First-principles data

* isolated Na⁰–Ga⁰ atom pair, lowest electronic state found, classical scattering by the repulsive part of the potential, by centre-of-mass energy: scalar-relativistic PBE0 (remark: not checked against measurements) momentum-transfer cross section (at 100 eV) 2.82 Å², momentum-transfer cross section (at 300 eV) 1.67 Å², momentum-transfer cross section (at 1000 eV) 0.795 Å², momentum-transfer cross section (at 3000 eV) 0.363 Å²
* an isolated pair of neutral Ga and Rb atoms, lowest electronic state found, classical scattering by the repulsive part of the potential, by centre-of-mass energy: scalar-relativistic ωB97M-V (remark: not checked against measurements) momentum-transfer cross section (at 100 eV) 4.27 Å², momentum-transfer cross section (at 300 eV) 2.55 Å², momentum-transfer cross section (at 1000 eV) 1.40 Å², momentum-transfer cross section (at 3000 eV) 0.734 Å²
* isolated Li⁰–Fe⁰ atom pair, lowest electronic state found, classical scattering by the repulsive part of the potential, by centre-of-mass energy: scalar-relativistic CCSD(T) (remark: not checked against measurements) momentum-transfer cross section (at 100 eV) 1.46 Å², momentum-transfer cross section (at 300 eV) 0.730 Å², momentum-transfer cross section (at 1000 eV) 0.298 Å², momentum-transfer cross section (at 3000 eV) 0.113 Å²
* isolated Ar⁰–Mn⁰ atom pair, lowest electronic state found, classical scattering by the repulsive part of the potential, by centre-of-mass energy: scalar-relativistic MP2 (remark: not checked against measurements) momentum-transfer cross section (at 100 eV) 3.18 Å², momentum-transfer cross section (at 300 eV) 1.83 Å², momentum-transfer cross section (at 1000 eV) 0.946 Å², momentum-transfer cross section (at 3000 eV) 0.442 Å²
* isolated Ar⁰–Ru⁰ atom pair, lowest electronic state found, classical scattering by the repulsive part of the potential, by centre-of-mass energy: scalar-relativistic PBE0 (remark: not checked against measurements) momentum-transfer cross section (at 100 eV) 3.87 Å², momentum-transfer cross section (at 300 eV) 2.39 Å², momentum-transfer cross section (at 1000 eV) 1.27 Å², momentum-transfer cross section (at 3000 eV) 0.620 Å²
* isolated Br⁰–Sr⁰ atom pair, lowest electronic state found, classical scattering by the repulsive part of the potential, by centre-of-mass energy: scalar-relativistic MP2 (remark: not checked against measurements) momentum-transfer cross section (at 100 eV) 5.01 Å², momentum-transfer cross section (at 300 eV) 2.95 Å², momentum-transfer cross section (at 1000 eV) 1.52 Å², momentum-transfer cross section (at 3000 eV) 0.800 Å²
* isolated O⁰–Mg⁰ atom pair, lowest electronic state found, classical scattering by the repulsive part of the potential, by centre-of-mass energy: scalar-relativistic LDA (remark: not checked against measurements) momentum-transfer cross section (at 100 eV) 1.82 Å², momentum-transfer cross section (at 300 eV) 0.917 Å², momentum-transfer cross section (at 1000 eV) 0.399 Å², momentum-transfer cross section (at 3000 eV) 0.152 Å²
* an isolated pair of neutral K and Mn atoms, lowest electronic state found, classical scattering by the repulsive part of the potential, by centre-of-mass energy: scalar-relativistic r²SCAN (remark: not checked against measurements) momentum-transfer cross section (at 100 eV) 3.17 Å², momentum-transfer cross section (at 300 eV) 1.83 Å², momentum-transfer cross section (at 1000 eV) 0.960 Å², momentum-transfer cross section (at 3000 eV) 0.453 Å²
* isolated Mg⁰–Te⁰ atom pair, lowest electronic state found, classical scattering by the repulsive part of the potential, by centre-of-mass energy: scalar-relativistic CCSD(T) (remark: not checked against measurements; the basis may hold a barely bound electron too tightly) momentum-transfer cross section (at 3000 eV) 0.545 Å²
* isolated H⁰–Cu⁰ atom pair, lowest electronic state found, classical scattering by the repulsive part of the potential, by centre-of-mass energy: scalar-relativistic MP2 (remark: not checked against measurements) momentum-transfer cross section (at 100 eV) 0.717 Å², momentum-transfer cross section (at 300 eV) 0.341 Å², momentum-transfer cross section (at 1000 eV) 0.125 Å², momentum-transfer cross section (at 3000 eV) 0.0379 Å²
* an isolated pair of neutral Rb and Ag atoms, lowest electronic state found, classical scattering by the repulsive part of the potential, by centre-of-mass energy: scalar-relativistic MP2 (remark: not checked against measurements) momentum-transfer cross section (at 100 eV) 4.79 Å², momentum-transfer cross section (at 300 eV) 3.07 Å², momentum-transfer cross section (at 1000 eV) 1.75 Å², momentum-transfer cross section (at 3000 eV) 0.912 Å²
* an isolated pair of neutral Li and Tc atoms, lowest electronic state found, classical scattering by the repulsive part of the potential, by centre-of-mass energy: scalar-relativistic ωB97M-V (remark: not checked against measurements) momentum-transfer cross section (at 100 eV) 1.92 Å², momentum-transfer cross section (at 300 eV) 1.01 Å², momentum-transfer cross section (at 1000 eV) 0.443 Å², momentum-transfer cross section (at 3000 eV) 0.170 Å²
* isolated Al⁰–I⁰ atom pair, lowest electronic state found, classical scattering by the repulsive part of the potential, by centre-of-mass energy: scalar-relativistic MP2 (remark: not checked against measurements; less sure, as one determinant describes the pair poorly) momentum-transfer cross section (at 1000 eV) 1.23 Å², momentum-transfer cross section (at 3000 eV) 0.578 Å²
* isolated Kr⁰–Cd⁰ atom pair, lowest electronic state found, classical scattering by the repulsive part of the potential, by centre-of-mass energy: scalar-relativistic MP2 (remark: not checked against measurements) momentum-transfer cross section (at 100 eV) 4.92 Å², momentum-transfer cross section (at 300 eV) 3.10 Å², momentum-transfer cross section (at 1000 eV) 1.75 Å², momentum-transfer cross section (at 3000 eV) 0.908 Å²
* isolated V⁰–Y⁰ atom pair, lowest electronic state found, classical scattering by the repulsive part of the potential, by centre-of-mass energy: scalar-relativistic PBE0 (remark: not checked against measurements) momentum-transfer cross section (at 100 eV) 3.87 Å², momentum-transfer cross section (at 300 eV) 2.43 Å², momentum-transfer cross section (at 1000 eV) 1.31 Å², momentum-transfer cross section (at 3000 eV) 0.649 Å²
* isolated Se⁰–Os⁰ atom pair, lowest electronic state found, classical scattering by the repulsive part of the potential, by centre-of-mass energy: scalar-relativistic r²SCAN (remark: not checked against measurements) momentum-transfer cross section (at 100 eV) 4.71 Å², momentum-transfer cross section (at 300 eV) 3.11 Å², momentum-transfer cross section (at 1000 eV) 1.76 Å², momentum-transfer cross section (at 3000 eV) 0.982 Å²
* isolated Co⁰–Ni⁰ atom pair, lowest electronic state found, classical scattering by the repulsive part of the potential, by centre-of-mass energy: scalar-relativistic CCSD(T) (remark: not checked against measurements; less sure, as one determinant describes the pair poorly) momentum-transfer cross section (at 100 eV) 3.16 Å², momentum-transfer cross section (at 300 eV) 1.97 Å², momentum-transfer cross section (at 1000 eV) 1.06 Å², momentum-transfer cross section (at 3000 eV) 0.565 Å²
* an isolated pair of neutral Y and Te atoms, lowest electronic state found, classical scattering by the repulsive part of the potential, by centre-of-mass energy: scalar-relativistic Hartree-Fock (remark: not checked against measurements) momentum-transfer cross section (at 100 eV) 5.83 Å², momentum-transfer cross section (at 300 eV) 3.52 Å², momentum-transfer cross section (at 1000 eV) 1.90 Å², momentum-transfer cross section (at 3000 eV) 1.01 Å²
* isolated Ga⁰–As⁰ atom pair, lowest electronic state found, classical scattering by the repulsive part of the potential, by centre-of-mass energy: scalar-relativistic r²SCAN (remark: not checked against measurements) momentum-transfer cross section (at 100 eV) 3.67 Å², momentum-transfer cross section (at 300 eV) 2.34 Å², momentum-transfer cross section (at 1000 eV) 1.32 Å², momentum-transfer cross section (at 3000 eV) 0.679 Å²
* isolated Pd⁰–Lu⁰ atom pair, lowest electronic state found, classical scattering by the repulsive part of the potential, by centre-of-mass energy: scalar-relativistic MP2 (remark: not checked against measurements) momentum-transfer cross section (at 100 eV) 4.74 Å², momentum-transfer cross section (at 300 eV) 3.19 Å²
* isolated As⁰–Rb⁰ atom pair, lowest electronic state found, classical scattering by the repulsive part of the potential, by centre-of-mass energy: scalar-relativistic ωB97M-V (remark: not checked against measurements) momentum-transfer cross section (at 100 eV) 4.53 Å², momentum-transfer cross section (at 300 eV) 2.72 Å², momentum-transfer cross section (at 1000 eV) 1.45 Å², momentum-transfer cross section (at 3000 eV) 0.761 Å²
* isolated H⁰–Pt⁰ atom pair, lowest electronic state found, classical scattering by the repulsive part of the potential, by centre-of-mass energy: scalar-relativistic r²SCAN (remark: not checked against measurements) momentum-transfer cross section (at 100 eV) 1.16 Å², momentum-transfer cross section (at 300 eV) 0.593 Å², momentum-transfer cross section (at 1000 eV) 0.233 Å², momentum-transfer cross section (at 3000 eV) 0.0860 Å²
* an isolated pair of neutral H and Mn atoms, lowest electronic state found, classical scattering by the repulsive part of the potential, by centre-of-mass energy: scalar-relativistic PBE0 (remark: not checked against measurements) momentum-transfer cross section (at 100 eV) 0.765 Å², momentum-transfer cross section (at 300 eV) 0.353 Å², momentum-transfer cross section (at 1000 eV) 0.119 Å², momentum-transfer cross section (at 3000 eV) 0.0335 Å²
* isolated Zn⁰–Pb⁰ atom pair, lowest electronic state found, classical scattering by the repulsive part of the potential, by centre-of-mass energy: scalar-relativistic r²SCAN (remark: not checked against measurements) momentum-transfer cross section (at 100 eV) 4.81 Å², momentum-transfer cross section (at 300 eV) 3.13 Å², momentum-transfer cross section (at 1000 eV) 1.76 Å², momentum-transfer cross section (at 3000 eV) 0.974 Å²
* an isolated pair of neutral He and La atoms, lowest electronic state found, classical scattering by the repulsive part of the potential, by centre-of-mass energy: scalar-relativistic MP2 (remark: not checked against measurements) momentum-transfer cross section (at 100 eV) 1.98 Å², momentum-transfer cross section (at 300 eV) 0.997 Å², momentum-transfer cross section (at 1000 eV) 0.394 Å², momentum-transfer cross section (at 3000 eV) 0.148 Å²
* an isolated pair of neutral Ni and Ga atoms, lowest electronic state found, classical scattering by the repulsive part of the potential, by centre-of-mass energy: scalar-relativistic CCSD(T) (remark: not checked against measurements) momentum-transfer cross section (at 100 eV) 3.54 Å², momentum-transfer cross section (at 300 eV) 2.24 Å²
* an isolated pair of neutral Al and Ru atoms, lowest electronic state found, classical scattering by the repulsive part of the potential, by centre-of-mass energy: scalar-relativistic ωB97M-V (remark: not checked against measurements) momentum-transfer cross section (at 100 eV) 3.59 Å², momentum-transfer cross section (at 300 eV) 2.17 Å², momentum-transfer cross section (at 1000 eV) 1.07 Å², momentum-transfer cross section (at 3000 eV) 0.514 Å²
* isolated P⁰–Lu⁰ atom pair, lowest electronic state found, classical scattering by the repulsive part of the potential, by centre-of-mass energy: scalar-relativistic MP2 (remark: not checked against measurements; less sure, as one determinant describes the pair poorly) momentum-transfer cross section (at 100 eV) 3.93 Å², momentum-transfer cross section (at 300 eV) 2.43 Å², momentum-transfer cross section (at 1000 eV) 1.26 Å²
* isolated Fe⁰–Ta⁰ atom pair, lowest electronic state found, classical scattering by the repulsive part of the potential, by centre-of-mass energy: scalar-relativistic PBE0 (remark: not checked against measurements) momentum-transfer cross section (at 100 eV) 3.79 Å², momentum-transfer cross section (at 300 eV) 2.55 Å², momentum-transfer cross section (at 1000 eV) 1.52 Å², momentum-transfer cross section (at 3000 eV) 0.845 Å²
* isolated V⁰–Te⁰ atom pair, lowest electronic state found, classical scattering by the repulsive part of the potential, by centre-of-mass energy: scalar-relativistic ωB97M-V (remark: not checked against measurements) momentum-transfer cross section (at 100 eV) 4.69 Å², momentum-transfer cross section (at 300 eV) 2.87 Å², momentum-transfer cross section (at 1000 eV) 1.47 Å², momentum-transfer cross section (at 3000 eV) 0.762 Å²
* an isolated pair of neutral Al and Hf atoms, lowest electronic state found, classical scattering by the repulsive part of the potential, by centre-of-mass energy: scalar-relativistic ωB97M-V (remark: not checked against measurements) momentum-transfer cross section (at 100 eV) 3.93 Å², momentum-transfer cross section (at 300 eV) 2.33 Å², momentum-transfer cross section (at 1000 eV) 1.18 Å², momentum-transfer cross section (at 3000 eV) 0.597 Å²
* isolated Ne⁰–Br⁰ atom pair, lowest electronic state found, classical scattering by the repulsive part of the potential, by centre-of-mass energy: scalar-relativistic Hartree-Fock (remark: not checked against measurements) momentum-transfer cross section (at 100 eV) 2.86 Å², momentum-transfer cross section (at 300 eV) 1.70 Å², momentum-transfer cross section (at 1000 eV) 0.831 Å², momentum-transfer cross section (at 3000 eV) 0.374 Å²